Computed values

Y<sub>2</sub>IrCuGa<sub>4</sub> (space group Amm2)
functional: r2SCAN
44 component of the elastic stiffness tensor in Voigt notation: 49.7 GPa
55 component of the elastic stiffness tensor in Voigt notation: 60.2 GPa
66 component of the elastic stiffness tensor in Voigt notation: 97.0 GPa

C11H10N2O3S (space group P-1)
functional: r²SCAN+rVV10 shifted to the HSE06 gap
computed absorption onset relative to the band gap: 0.04 eV
direct absorption edge (α = 10 μm⁻¹): 2.83 eV
maximum theoretical PV efficiency for a 0.5-micrometer-thick absorber (direct absorption only): 20.2 %

Ca<sub>4</sub>Ag<sub>5</sub>Sn<sub>3</sub> (space group Cm)
functional: r2SCAN
density of electronic states at ε<sub>F</sub>: 0.31 per eV per atom

CsRbTcO<sub>4</sub> (space group P2<sub>1</sub>/m)
functional: HSE06
computed energy band gap: 1.8 eV

SrMgZn4 (space group F-43m)
functional: r2SCAN
formation energy: -0.1 eV/atom

Ag<sub>2</sub>PdCr<sub>2</sub>S<sub>6</sub> (space group C2/m)
functional: r2SCAN
4d orbital population per Ag atom (occupied states): 9.8
silver 4d band centre (filled states only, valence band top at zero): -3.55 eV
4d orbital population per Pd atom (occupied states): 8.5
palladium 4d band centre (filled states only, valence band top at zero): -4.05 eV
3d orbital population per Cr atom (occupied states): 4.7
chromium 3d band centre (filled states only, valence band top at zero): -2.09 eV

Ta4Ga2C (space group Pbam)
functional: r2SCAN
bulk modulus K: 201 GPa

Rb<sub>2</sub>SnBr<sub>4</sub> (space group Cmmm)
functional: r²SCAN+rVV10
average partial charge on rubidium by Bader partitioning: 0.85 e
average partial charge on tin by Bader partitioning: 1.19 e
average partial charge on bromine by Bader partitioning: -0.72 e